compound & case & theory & remark & result \\
\hline
substitutional Al on the Hf site at the 90° head-to-tail (011) domain wall of orthorhombic Pca2_1 HfO$_{2}$ & twinned by (a,c,b) so that b and c swap, net defect charge -1, site (0, 0, 0) of the nonpolar prototype cell, 74 Å² of domain wall for each defect, wall propagation with oxygens staying within their cation tetrahedra & r2SCAN on r2SCAN+rVV10 geometries & not checked against measurements; the periodic cell distorts the wall's potential step; the wall slides freely from some places; uncorrected for its images' field, which can attract the wall & easier-direction activation barrier for a domain-wall step across the defect 0.001 eV; E$_{a}$ for the wall step through the defect, harder direction 0.226 eV; overall activation energy for the domain wall to cross the defect, easier direction 0.359 eV; overall barrier to wall passage through the defect, higher-barrier direction 0.387 eV \\
Si-terminated MnP-type NiSi(001) with 7.8 O atoms per nm², deposited at random and annealed & mean over 2 realizations, cleaved with the outermost layer 0.59 Å above the underlying (Ni) layer, in-plane cell area 103 Å² & DFT (r2SCAN) & not checked against measurements; the bare face reconstructs in this cell & fraction of reflected electrons with conserved in-plane wavevector 0.50; interband reflection probability of electrons 0.39 \\